Ca₃I₃P (space group I4₁32), (310)-oriented surface | r²SCAN | surface energy: 0.31 J/m²
CoCuPt₂ (space group P4/mmm) | r²SCAN | density: 15.89 g/cm³ | energy above competing phases: -8 meV/atom | cohesive energy: 5.17 eV/atom | states at Fermi level: 0.64 per eV per atom
GaSc₂Ti (space group P3̄m1), N interstitial | r²SCAN | binding energy of one added N atom: 4.18 eV | volume that one added N atom takes up: 7.6 Å³ | change of the cell's net moment with one N atom added: -9.28 μB
Cs₂CuSbSe₄ (space group Fddd) | HSE06 | volume: 37.1 Å³ per atom